Computed values

pristine RuAl(110), ordered monolayer of the carboxylic acid C8H8O2 (R-COOH → RCOO* + ½ H2, R = benzyl), 3.99 molecules/nm², 2 per cell by rev-vdW-DF2 (remark: this kind of calculation missed its lab check; r2SCAN+rVV10's magnetism here may be an artefact) => ML thickness (top atom of uncoated substrate to top atom of film, leaving out H) 6.6 angstrom
amorphous 5:1:6 indium-gallium-zinc oxide, O atom (bonded to 2 In and 2 Zn; 2.66 Å from the defect) at an O vacancy with one H 3.7 Å away (charge -1; as H on metal; the missing O was bonded to 2 In and 2 Zn; the metals nearest to the vacant site are Zn at 1.8 Å, In at 2.0 Å, Zn at 2.3 Å, In at 2.7 Å and In at 3.4 Å) by DFT (r2SCAN) (remark: such values missed their lab check; a learned potential made the glass; it may ionize in a larger cell; metals trap two of the electrons, and in HSE06 such forms are almost never as stable as charge +1) => C_Q (e²qQ/h) of ¹⁷O -2.66 MHz, EFG asymmetry parameter η 0.86
NF3 adsorbed on Si(111), with one CH3 on each top Si atom, coverage 0.87 per nm², intact by r2SCAN+rVV10 => E_def,surf 0.00 eV, adsorbate deformation energy 0.00 eV, interaction energy of the deformed adsorbate and surface -0.15 eV, nonlocal correlation contribution to the adsorption energy (dispersion) -0.10 eV, zero-point energy change upon adsorption (ΔZPE) 0.01 eV, highest normal-mode wavenumber of the adsorbate in the harmonic approximation 1043 1/cm
intermediate of the gas-phase reaction Mo(N(CH3)2)4 + cyclo[NHSiH2NHSiH2] → Mo(NHSiH2NHSiH2N(CH3)2)(N(CH3)2)3, singlet, whose only reacting bonds are the old Mo-N and the old Si-N and the new Si-N, off the path; second reactant: a molecular model of a silazane ring of two Si; surface modeled: silicon nitride by PW6B95-D3(BJ)//ωB97X-D3(BJ) (remark: not checked against measurements; a structure keeps a stray imaginary mode) => ΔH(298 K) relative to separated reactants -48.6 kJ/mol
1 ML H on diamond(111), i.e. one H atom per top-layer C atom, etch step (*C)3CH + CH3(g) → (*C)3C• + CH4(g) (CH3• taking H), in-plane cell area of 0.88 nm² by transition-state theory on HSE06-D3(BJ)//r2SCAN+rVV10 with a ωB97M-V cluster correction (remark: r2SCAN+rVV10 missed its lab check on barriers; semilocal DFT tends to lower or remove radicals' barriers) => common logarithm of the rate in s⁻¹ per empty site for crossing the barrier from the gas at 1 Torr and 25 °C -2.9, common logarithm of the rate in s⁻¹ per empty site for crossing the barrier from the gas at 1 Torr and 250 °C 0.0, common logarithm of the rate in s⁻¹ per empty site for crossing the barrier from the gas at 1 Torr and 600 °C 1.7, base-10 logarithm of the first-order rate constant in s⁻¹ for reaction of the adsorbed reactant at 25 °C 4.0
gas-phase Nb(CF3)Cl4 fragmenting into Nb(CF3)Cl3 and atomic chlorine by ωB97M-V//ωB97X-D3(BJ) (remark: not checked against measurements) => bond cleavage energy at 0 K 2.96 eV
a-In2O3, reaction In-O + H2 → In-H + H-O of one molecule with one In-O bond, for a single typical 2.24 Å bond, target In 6-fold coordinated by O, leaving O 4-fold by In at 97°, 99° and 111° to the bond by PBE0-D3(BJ) on r2SCAN+rVV10 geometries (remark: not checked against measurements; a learned potential made the glass; the search is unsure in glasses with a metal) => energy of the pre-reaction complex relative to the gas-phase molecule and the bare glass 1.37 eV
the reaction SiCl3OC(CH3)(CHC(CH3)(O))* → SiCl2OC(CH3)(CHC(CH3)(O))* + Cl* on Co/Si-terminated CoSi2(110) by harmonic transition-state theory on rev-vdW-DF2 (remark: this method missed its lab check on barriers; a lower, chelated state may have been missed; DFT didn't follow the whole path) => log10 kf(200 °C) in s⁻¹ 7.1, log10 kf(300 °C) in s⁻¹ 8.0, log10 kf(400 °C) in s⁻¹ 8.6
amorphous In-Ga oxide (In:Ga = 1:5), O atom (bonded to 2 Ga; to 3 Ga without the defect; 2.95 Å from the defect) at an O vacancy (charge 0; the missing O was bonded to 1 In and 2 Ga; nearest metals Ga at 1.4 Å, In at 1.7 Å, Ga at 2.6 Å, Ga at 3.5 Å and Ga at 3.5 Å) by HSE06 on r2SCAN geometries (remark: such values missed their lab check; a learned potential made the glass; includes a lasting rearrangement of the glass) => C_Q (e²qQ/h) of ¹⁷O -6.45 MHz
the aqueous cleavage of the Si-Si bond of SiH(OH)2-SiH3 (a cluster model of silicon) by HF2⁻ with NH4⁺, 3 further explicit waters, etchant at 1 mol/L, its parts already together, associative path by r2SCAN-D4/SMD//B3LYP-D4 (remark: this method missed its lab check) => free energy of the pre-reaction complex with respect to the isolated reactants at 25 °C 5.6 kJ/mol, G(TS1) − G(separated reactants) for Si–F formation at 25 °C 43.1 kJ/mol, relative free energy ΔG of the adduct IM1 at 25 °C (separated reactants taken as zero) 29.1 kJ/mol, Gibbs free energy of TS2 (Si–Si bond cleavage) relative to the separated reactants at 25 °C 55.5 kJ/mol, ΔG(separated reactants → Int2) at 25 °C, with the bond cleaved and a new substituent on the central atom 33.4 kJ/mol, G_rel of the product complex (25 °C, reference: infinitely separated reactants) -116.2 kJ/mol
amorphous 2:1:3 indium-gallium-zinc oxide, O atom (neighbours Zn at 1.86 Å (which has 3 O), Zn at 1.97 Å (4 O), Zn at 2.05 Å (3 O), Zn at 2.07 Å (4 O); 2.51 Å from the defect) at an O vacancy holding two H (charge 0; as two H on metals; the missing O was bonded to 2 In and 2 Zn; nearest metals In at 2.2 Å, In at 2.2 Å, Zn at 2.4 Å, Zn at 3.1 Å and Zn at 3.1 Å) by r2SCAN ΔSCF (remark: not checked against measurements; a learned potential made the glass) => ΔBE(O 1s) relative to the O mean in the defect-free film -0.22 eV
OH(ads) on Ir(111) at a preadsorbed hfac coverage of 1.9 nm⁻², 1.61 nm² cell, hfac: hexafluoroacetylacetonate by rev-vdW-DF2 (remark: this method missed its lab check on clean surfaces; the layer rearranges into a higher form than its reference, and a lower one may exist) => formation energy referenced to gas-phase H2O and H2 0.13 eV